Simulation summary

Ti4W2VNbC8 in C2/m, No. 12 was studied in PBEsol, where its cell volume per atom equals 10 A^3/atom.
A neutral missing sulfur atom (V(S)) (site 1 of 2) in SnCdCu2S3Se in Cm, No. 8 (32-atom cell, μi = μi(pure element)) was studied in PBEsol+D3 (remark: doubtful: it includes the strain energy of another functional's geometry), where its E_form equals 2.3 eV.